Br6OsTl2 [Fm-3m] was studied in GGA-PBEsol, where its net magnetic moment equals 0.22 μB/atom.